According to AFQMC on the volume (against r2SCAN), MgBe₂P₂ (P3̄m1) has a relative change in cell volume on going from DFT to auxiliary-field QMC of -0.2 %.
At the AFQMC on the volume (against r2SCAN) level, GaB₄O₆N (P6₃mc) shows a relative change in cell volume on going from DFT to auxiliary-field QMC of 0.0 %.
According to AFQMC on the volume (against r2SCAN+rVV10), K₂Mg(CO₃)₂ (R3̄m) has a relative change in cell volume on going from DFT to auxiliary-field QMC of 1.3 %.